Q: What does PBEsol give for Zn2SbFe3O8 (R-3m)?
A: The incompressibility is 163 GPa.

Q: What does PBEsol give for MgCoPtIn (P4/mmm)?
A: The average volume per atom is 15.1 Å3/atom.

Q: What does mBEEF give for CuNi2InSb (P3m1)?
A: The DOS within ~0.2 eV of EF is 0.341 states/eV per atom.

Q: What does r²SCAN+rVV10 give for HfSn2PtS8 (P3m1)?
A: The strong optical absorption onset E_onset at 10 μm⁻¹ is 2.014 eV, the optical reflectivity at a wavelength of 589 nm is 34.34 %, the index of refraction n for 589 nm light is 3.715, the 589 nm extinction coefficient is 0.631, the index of refraction n for 193 nm light is 2.426 and the 193 nm extinction coefficient is 1.697.